Calculated properties

Task: estimate the r2SCAN on r2SCAN+rVV10 geometries result for the adsorbed product of the step O-Hf(NEtMe)3* + MeNH2 → O-Hf(NHMe)(NEtMe)2* + HNEtMe (earlier: Hf(NEtMe)4 binds at O-H and loses NEtMe as HNEtMe) on α-cristobalite SiO2(101) with 4.9 single silanols per nm² (coverage 0.61 per nm²) (remark: the product may have lower forms).
Answer: vacuum-level shift upon adsorption (vs. the adsorbate-free surface) -0.46 eV